Computed values

wurtzite beryllia, Fe_Be center by r²SCAN with HSE06 band edges (remark: this method missed its lab check on levels) => zero phonon line (electron capture at charge +1) 5.77 eV, relaxation energy (electron capture at charge +1) 1.03 eV, mean phonon energy (electron capture at charge +1) 111 meV, lower bound on the Huang Rhys factor (electron capture at charge +1) 9.3, classical barrier to nonradiative capture (electron capture at charge +1) 5.44 eV, emission width at 300 K (electron capture at charge +1) 0.81 eV
YAl₃N₄ [Cm, No. 8], Au_Y center, ordered phase of the alloy by DD-RSH-CAM => zero phonon line (electron capture at charge 0) 2.20 eV, relaxation energy (electron capture at charge 0) 0.63 eV, mean phonon energy (electron capture at charge 0) 63 meV, classical barrier to nonradiative capture (electron capture at charge 0) 0.98 eV, emission peak if radiative (electron capture at charge 0) 1.57 eV, emission width at 300 K (electron capture at charge 0) 0.51 eV
monoclinic As2Se3 [P21/c], Rh on As's site, on the 4e site with 3 Se neighbours at a mean 2.42 Å by DD-RSH-CAM => zero phonon line (hole capture at charge -1) 1.45 eV, relaxation energy (hole capture at charge -1) 0.39 eV, mean phonon energy (hole capture at charge -1) 22 meV, lower bound on the Huang Rhys factor (hole capture at charge -1) 17.6, classical barrier to nonradiative capture (hole capture at charge -1) 0.73 eV, emission peak if radiative (hole capture at charge -1) 1.07 eV
cubic zinc(II) selenide, Mo_Zn center by r²SCAN with HSE06 band edges => zero phonon line (electron capture at charge +2) 1.51 eV, relaxation energy (electron capture at charge +2) 0.35 eV, mean phonon energy (electron capture at charge +2) 20 meV, lower bound on the Huang Rhys factor (electron capture at charge +2) 17.2, classical barrier to nonradiative capture (electron capture at charge +2) 0.97 eV, emission width at 300 K (electron capture at charge +2) 0.32 eV
GeSi₃ [P4̄m2, No. 115], Rh_Si center, ordered alloy, Wyckoff 1c, site NN: 4 Si, d_avg = 2.36 Å by DD-RSH-CAM (remark: a charge may not be stable; this method missed its lab check on levels) => zero phonon line (hole capture at charge 0) 0.43 eV
Ga3AlP4 [P-43m], vanadium (V, which isn't a vacancy) on Al's site, an ordered alloy by HSE06 (remark: this method missed its lab check on levels) => zero phonon line (hole capture at charge -1) 1.73 eV, relaxation energy (hole capture at charge -1) 0.19 eV, mean phonon energy (hole capture at charge -1) 31 meV, lower bound on the Huang Rhys factor (hole capture at charge -1) 6.0, classical barrier to nonradiative capture (hole capture at charge -1) 3.18 eV, emission peak if radiative (hole capture at charge -1) 1.54 eV
rhombohedral yttrium oxyfluoride, Bi_Y center by DD-RSH-CAM (remark: a charge may not be stable) => zero phonon line (electron capture at charge +1) 6.01 eV, relaxation energy (electron capture at charge +1) 1.31 eV, mean phonon energy (electron capture at charge +1) 64 meV, lower bound on the Huang Rhys factor (electron capture at charge +1) 20.5, classical barrier to nonradiative capture (electron capture at charge +1) 4.20 eV, emission peak if radiative (electron capture at charge +1) 4.70 eV
Mg3CdTe4 [P-43m], Re on Cd's site, an ordered alloy by DD-RSH-CAM => zero phonon line (electron capture at charge +1) 2.40 eV, relaxation energy (electron capture at charge +1) 0.46 eV, mean phonon energy (electron capture at charge +1) 21 meV, lower bound on the Huang Rhys factor (electron capture at charge +1) 22.2, classical barrier to nonradiative capture (electron capture at charge +1) 2.03 eV, emission peak if radiative (electron capture at charge +1) 1.94 eV
WO₃ (tungsten(VI) oxide) [P2₁/c, No. 14], Se_O center, site 4e (2 × W, mean bond length 1.97 Å) by r²SCAN with HSE06 band edges (remark: a lower state may be missing) => zero phonon line (hole capture at charge 0) 2.35 eV, relaxation energy (hole capture at charge 0) 0.88 eV, mean phonon energy (hole capture at charge 0) 60 meV, classical barrier to nonradiative capture (hole capture at charge 0) 0.62 eV, emission width at 300 K (hole capture at charge 0) 0.60 eV
InAl7N8 [Cm], vanadium (V, which isn't a vacancy) on In's site, an ordered alloy by HSE06 (remark: this method missed its lab check on levels) => zero phonon line (hole capture at charge 0) 2.31 eV, relaxation energy (hole capture at charge 0) 0.77 eV, mean phonon energy (hole capture at charge 0) 88 meV, lower bound on the Huang Rhys factor (hole capture at charge 0) 8.8, classical barrier to nonradiative capture (hole capture at charge 0) 0.76 eV, emission peak if radiative (hole capture at charge 0) 1.53 eV
2H-MoTe2 [P63/mmc], Ba on Mo's site by r²SCAN+rVV10 with HSE06 band edges (remark: not converged with the cell's size; a charge may not be stable) => zero phonon line (electron capture at charge 0) 0.85 eV, relaxation energy (electron capture at charge 0) 0.04 eV, emission width at 300 K (electron capture at charge 0) 0.11 eV
B-niobium(V) oxide [C2/c, No. 15], Rh_Nb center by r²SCAN with HSE06 band edges (remark: a charge may not be stable) => zero phonon line (electron capture at charge 0) 2.06 eV, relaxation energy (electron capture at charge 0) 0.68 eV, mean phonon energy (electron capture at charge 0) 76 meV, lower bound on the Huang Rhys factor (electron capture at charge 0) 8.9, classical barrier to nonradiative capture (electron capture at charge 0) 0.69 eV, emission width at 300 K (electron capture at charge 0) 0.57 eV
Si₂CN₄ (silicon carbodiimide nitride) [Aea2, No. 41], Tiᵢ center by HSE06 (remark: a lower state may be missing; this method missed its lab check on levels) => zero phonon line (electron capture at charge +1) 2.93 eV, relaxation energy (electron capture at charge +1) 1.72 eV, mean phonon energy (electron capture at charge +1) 54 meV, lower bound on the Huang Rhys factor (electron capture at charge +1) 31.7, classical barrier to nonradiative capture (electron capture at charge +1) 0.21 eV, emission peak if radiative (electron capture at charge +1) 1.21 eV
3R-MoS2 [R3m], Rh on Mo's site by DD-RSH-CAM => zero phonon line (electron capture at charge 0) 0.70 eV, relaxation energy (electron capture at charge 0) 0.11 eV, mean phonon energy (electron capture at charge 0) 23 meV, lower bound on the Huang Rhys factor (electron capture at charge 0) 4.8, classical barrier to nonradiative capture (electron capture at charge 0) 0.78 eV, emission peak if radiative (electron capture at charge 0) 0.59 eV
Pb₂ZrTiO₆ (PZT 50/50) [R3m, No. 160], Ptᵢ center by DD-RSH-CAM (remark: a lower state may be missing; a charge may not be stable; this method missed its lab check on levels) => zero phonon line (electron capture at charge +3) 2.94 eV, relaxation energy (electron capture at charge +3) 0.63 eV, mean phonon energy (electron capture at charge +3) 48 meV, classical barrier to nonradiative capture (electron capture at charge +3) 2.12 eV, emission peak if radiative (electron capture at charge +3) 2.31 eV, emission width at 300 K (electron capture at charge +3) 0.48 eV
bixbyite scandia, Ta_Sc center, Wyckoff 24d, CN = 6 (O), d_avg = 2.12 Å by r²SCAN with HSE06 band edges (remark: a charge may not be stable) => zero phonon line (hole capture at charge +1) 4.53 eV, relaxation energy (hole capture at charge +1) 0.86 eV, mean phonon energy (hole capture at charge +1) 81 meV, lower bound on the Huang Rhys factor (hole capture at charge +1) 10.6, classical barrier to nonradiative capture (hole capture at charge +1) 3.92 eV, emission width at 300 K (hole capture at charge +1) 0.65 eV
cubic STO, Ir_Ti center by DD-RSH-CAM (remark: a charge may not be stable) => zero phonon line (electron capture at charge +1) 2.19 eV, relaxation energy (electron capture at charge +1) 0.87 eV, mean phonon energy (electron capture at charge +1) 86 meV, lower bound on the Huang Rhys factor (electron capture at charge +1) 10.2, classical barrier to nonradiative capture (electron capture at charge +1) 0.50 eV, emission peak if radiative (electron capture at charge +1) 1.32 eV
InAl₃P₄ [P4̄3m, No. 215], Cu_Al center, ordered phase of the alloy by r²SCAN with HSE06 band edges + a polaron self-interaction correction (remark: this method missed its lab check on levels) => zero phonon line (electron capture at charge -1) 0.94 eV, relaxation energy (electron capture at charge -1) 0.15 eV, mean phonon energy (electron capture at charge -1) 34 meV, lower bound on the Huang Rhys factor (electron capture at charge -1) 4.5, classical barrier to nonradiative capture (electron capture at charge -1) 0.99 eV, emission width at 300 K (electron capture at charge -1) 0.22 eV
Ga₇AlAs₈ [F4̄3m, No. 216], Mo_Al center, ordered phase of the alloy by HSE06 (remark: a charge may not be stable) => zero phonon line (hole capture at charge 0) 0.95 eV, relaxation energy (hole capture at charge 0) 0.17 eV, mean phonon energy (hole capture at charge 0) 22 meV, lower bound on the Huang Rhys factor (hole capture at charge 0) 7.8, classical barrier to nonradiative capture (hole capture at charge 0) 0.87 eV, emission peak if radiative (hole capture at charge 0) 0.78 eV
B3 aluminum arsenide, Mo_Al center by HSE06 => zero phonon line (hole capture at charge 0) 1.13 eV, relaxation energy (hole capture at charge 0) 0.26 eV, mean phonon energy (hole capture at charge 0) 34 meV, lower bound on the Huang Rhys factor (hole capture at charge 0) 7.6, classical barrier to nonradiative capture (hole capture at charge 0) 0.75 eV, emission peak if radiative (hole capture at charge 0) 0.88 eV
rhombohedral BTO, Ru_Ba center by HSE06 => zero phonon line (electron capture at charge +2) 2.24 eV, relaxation energy (electron capture at charge +2) 1.06 eV, mean phonon energy (electron capture at charge +2) 66 meV, lower bound on the Huang Rhys factor (electron capture at charge +2) 16.1, classical barrier to nonradiative capture (electron capture at charge +2) 0.33 eV, emission peak if radiative (electron capture at charge +2) 1.18 eV
cubic zinc telluride, Mnᵢ center by DD-RSH-CAM (remark: a lower state may be missing; the guest may have taken a host atom's site; a charge may not be stable; this method missed its lab check on levels) => zero phonon line (hole capture at charge +1) 1.54 eV, relaxation energy (hole capture at charge +1) 1.03 eV
Zn4SeS3 [P-43m], interstitial P, an ordered alloy by DD-RSH-CAM (remark: a lower state may be missing; this method missed its lab check on levels) => zero phonon line (electron capture at charge +1) 2.05 eV, relaxation energy (electron capture at charge +1) 2.03 eV
rhombohedral perovskite LAO, Taᵢ center by DD-RSH-CAM (remark: a lower state may be missing; the guest may have taken a host atom's site; an unsure finite-size correction; this method missed its lab check on levels) => zero phonon line (hole capture at charge +4) 4.01 eV, relaxation energy (hole capture at charge +4) 0.97 eV, mean phonon energy (hole capture at charge +4) 64 meV, lower bound on the Huang Rhys factor (hole capture at charge +4) 15.1, classical barrier to nonradiative capture (hole capture at charge +4) 2.39 eV, emission peak if radiative (hole capture at charge +4) 3.04 eV
zinc-blende boron nitride, Pb_B center by HSE06 (remark: not converged with the cell's size; this method missed its lab check on levels) => zero phonon line (hole capture at charge 0) 4.91 eV, relaxation energy (hole capture at charge 0) 0.60 eV, mean phonon energy (hole capture at charge 0) 133 meV, lower bound on the Huang Rhys factor (hole capture at charge 0) 4.5, classical barrier to nonradiative capture (hole capture at charge 0) 7.74 eV, emission peak if radiative (hole capture at charge 0) 4.31 eV
alpha-Ga2O3 [R-3c], K on Ga's site by DD-RSH-CAM => zero phonon line (electron capture at charge -1) 3.01 eV, relaxation energy (electron capture at charge -1) 1.51 eV, mean phonon energy (electron capture at charge -1) 69 meV, lower bound on the Huang Rhys factor (electron capture at charge -1) 21.9, classical barrier to nonradiative capture (electron capture at charge -1) 0.37 eV, emission peak if radiative (electron capture at charge -1) 1.49 eV
magnesium aluminum oxide spinel, W_Mg center by HSE06 => zero phonon line (hole capture at charge +1) 4.40 eV, relaxation energy (hole capture at charge +1) 1.72 eV, mean phonon energy (hole capture at charge +1) 65 meV, lower bound on the Huang Rhys factor (hole capture at charge +1) 26.4, classical barrier to nonradiative capture (hole capture at charge +1) 1.04 eV, emission peak if radiative (hole capture at charge +1) 2.68 eV
MgZn₃Se₄ [P4̄3m, No. 215], Cu_Zn center, ordered phase of the alloy by HSE06 (remark: this method missed its lab check on levels) => zero phonon line (electron capture at charge 0) 1.76 eV, relaxation energy (electron capture at charge 0) 0.26 eV, mean phonon energy (electron capture at charge 0) 25 meV, lower bound on the Huang Rhys factor (electron capture at charge 0) 10.2, classical barrier to nonradiative capture (electron capture at charge 0) 2.19 eV, emission peak if radiative (electron capture at charge 0) 1.51 eV
2H-molybdenum diselenide [P6₃/mmc, No. 194], Ir_Mo center by DD-RSH-CAM (remark: a lower state may be missing) => zero phonon line (electron capture at charge +1) 0.88 eV, relaxation energy (electron capture at charge +1) 0.08 eV, emission peak if radiative (electron capture at charge +1) 0.80 eV, emission width at 300 K (electron capture at charge +1) 0.15 eV
rutile germania, Sr_Ge center by r²SCAN with HSE06 band edges + a polaron self-interaction correction => zero phonon line (electron capture at charge -1) 2.16 eV, relaxation energy (electron capture at charge -1) 1.37 eV, mean phonon energy (electron capture at charge -1) 69 meV, lower bound on the Huang Rhys factor (electron capture at charge -1) 20.0, classical barrier to nonradiative capture (electron capture at charge -1) 0.11 eV, emission width at 300 K (electron capture at charge -1) 0.78 eV
InAl₃As₄ [P4̄3m, No. 215], Ca_In center, ordered phase of the alloy by DD-RSH-CAM (remark: may be too deep; not converged with the cell's size; a lower state may be missing; this method missed its lab check on levels) => zero phonon line (electron capture at charge 0) 1.90 eV, relaxation energy (electron capture at charge 0) 0.25 eV, mean phonon energy (electron capture at charge 0) 26 meV, lower bound on the Huang Rhys factor (electron capture at charge 0) 9.5, classical barrier to nonradiative capture (electron capture at charge 0) 2.72 eV, emission peak if radiative (electron capture at charge 0) 1.65 eV
greenockite (cadmium sulphide), Pd_Cd center by DD-RSH-CAM => zero phonon line (hole capture at charge -1) 1.88 eV, relaxation energy (hole capture at charge -1) 0.48 eV, mean phonon energy (hole capture at charge -1) 24 meV, classical barrier to nonradiative capture (hole capture at charge -1) 1.03 eV, emission peak if radiative (hole capture at charge -1) 1.40 eV, emission width at 300 K (hole capture at charge -1) 0.38 eV